{"compound": "Mn2TiO6", "space_group": "C2/m, #12", "method": "r2SCAN+U", "density ρ [g/cm3]": 4.58, "decomposition energy ΔEd (compound minus competing phases) [meV/atom]": 14}
{"compound": "Rb2Cu2TiS4", "space_group": "P4_2/mcm, #132", "method": "HSE", "computed direct gap Eg^dir [eV]": 2.99}
{"compound": "cubic perovskite cesium strontium chloride", "method": "PBE0", "magnetic moment [μB per atom]": 0.00}
{"compound": "Cs2AuBrF8", "space_group": "Immm, #71", "method": "r2SCAN+rVV10", "average volume per atom [A^3/atom]": 18.2}
{"compound": "TiCrBe2", "space_group": "P4/mmm, #123", "system": "no spin", "method": "r²SCAN", "ΔHf [eV/atom]": 0.06}
{"compound": "LiBeB3N4", "space_group": "Cm, #8", "method": "r2SCANh", "ΔHf [eV/atom]": -1.23}
{"compound": "NaCuFe2Te3S", "space_group": "Cm, #8", "method": "a study of an altermagnet's splitting in HSE06 (with r2SCAN's k-mesh correction)", "remark": "from a coarse k-mesh", "HSE06-calculated average altermagnetic (AM) splitting of opposite-spin bands [eV]": 0.069}
{"compound": "Sc2Cr2O7", "space_group": "C2/m, #12", "method": "r2SCAN+U", "ΔHf [eV/atom]": -2.86}